Simulation summary

Q: What does LDA on r²SCAN+rVV10 geometries give for a polar o-phase (Pca21) Hf₀.₅Zr₀.₅O₂ (001) film with 6 layers of metal ions and vacuum on both sides (polar axis c, Hf and Zr in alternate planes, with 3 H2O taken up on each face and 1 × (H⁺ taken off on the positive face and H⁺ added on the negative face) per 26 Å² cell) (remark: not checked against measurements; rough, as the bare film leaves this phase)?
A: The energy change from the bare film (per cell, taking up H2O, negative if favorable) is -10.007 eV.